Crystal	Symmetry	Case	Theory	Remark	Result
WO3	P-421m	Nb on W's site, in the growth that favours it most	r²SCAN with HSE06 band edges	The perfect crystal gains by a distortion that a defect or a carrier set off in another calculation, so it is probably unstable at 0 K, and these numbers are for the undistorted form	defect formation energy ΔH_D,q (q = -1, E_F = E_V) 2.43 eV
RbNbO3	P4mm	F on O's site, site 2c at 0.5 0 0.6, in the growth that favours it most	r²SCAN with HSE06 band edges	further charges may be stable	defect formation energy ΔH_D,q (q = +1, E_F = E_V) -1.95 eV; defect formation energy ΔH_D,q (q = 0, E_F = E_V) 1.10 eV
Al4SiO8	C2/m	Al_i, optimal growth conditions for forming the defect	r²SCAN with HSE06 band edges	-	defect formation energy ΔH_D,q (q = +2, E_F = E_V) -3.17 eV; defect formation energy ΔH_D,q (q = +1, E_F = E_V) -0.59 eV
alpha-aluminum trifluoride	-	Si_Al, optimal growth conditions for forming the defect	r²SCAN with HSE06 band edges	-	defect formation energy ΔH_D,q (q = +1, E_F = E_V) -5.57 eV; defect formation energy ΔH_D,q (q = 0, E_F = E_V) 3.94 eV; defect formation energy ΔH_D,q (q = -1, E_F = E_V) 12.08 eV
Ca6HfO8	Fm-3m	Nb_Hf, optimal growth conditions for forming the defect	r²SCAN with HSE06 band edges	-	defect formation energy ΔH_D,q (q = +1, E_F = E_V) -3.96 eV; defect formation energy ΔH_D,q (q = 0, E_F = E_V) 0.60 eV; defect formation energy ΔH_D,q (q = -1, E_F = E_V) 5.68 eV; defect formation energy ΔH_D,q (q = -2, E_F = E_V) 11.17 eV; defect formation energy ΔH_D,q (q = -3, E_F = E_V) 17.94 eV
CaMg3SiN4	I41/a	V_Mg, 16f position, fractional coordinates 0.02, 0.09, 0.06, synthesis conditions most favouring the defect	r²SCAN with HSE06 band edges	-	defect formation energy ΔH_D,q (q = +2, E_F = E_V) 2.30 eV
orthorhombic trizirconium tetranitride	-	Zr_i, in equilibrium with the host's decomposition products	r²SCAN with HSE06 band edges	-	defect formation energy ΔH_D,q (q = +4, E_F = E_V) -0.57 eV
CaZrV2O8	I-4m2	Mo_V, 2b (0 0 0.5), allowed μ_i giving the lowest defect E_form	r²SCAN with HSE06 band edges	further charges may be stable	defect formation energy ΔH_D,q (q = +1, E_F = E_V) -2.17 eV; defect formation energy ΔH_D,q (q = 0, E_F = E_V) 1.34 eV
orthorhombic zirconium tungstate phosphate	-	Zr_W, optimal growth conditions for forming the defect	r²SCAN with HSE06 band edges	-	defect formation energy ΔH_D,q (q = +1, E_F = E_V) 3.23 eV; defect formation energy ΔH_D,q (q = -1, E_F = E_V) 6.47 eV; defect formation energy ΔH_D,q (q = -2, E_F = E_V) 8.53 eV
monoclinic fergusonite lutetium orthoniobate	-	Ti_Nb, optimal growth conditions for forming the defect	r²SCAN with HSE06 band edges	-	defect formation energy ΔH_D,q (q = +1, E_F = E_V) 0.97 eV; defect formation energy ΔH_D,q (q = 0, E_F = E_V) 1.64 eV; defect formation energy ΔH_D,q (q = -1, E_F = E_V) 2.60 eV
Mg2CdZnO4	I-42m	V on Mg's site, in the growth that favours it most	r²SCAN with HSE06 band edges	further charges may be stable	defect formation energy ΔH_D,q (q = +3, E_F = E_V) -5.22 eV; defect formation energy ΔH_D,q (q = +2, E_F = E_V) -4.00 eV; defect formation energy ΔH_D,q (q = +1, E_F = E_V) -1.87 eV
anatase TiO<sub>2</sub>	-	titanium-site potassium, growth conditions giving the lowest defect formation energy	r²SCAN with HSE06 band edges	-	defect formation energy ΔH_D,q (q = +3, E_F = E_V) 3.01 eV; defect formation energy ΔH_D,q (q = +2, E_F = E_V) 3.84 eV; defect formation energy ΔH_D,q (q = 0, E_F = E_V) 6.73 eV; defect formation energy ΔH_D,q (q = -1, E_F = E_V) 8.10 eV; defect formation energy ΔH_D,q (q = -3, E_F = E_V) 11.95 eV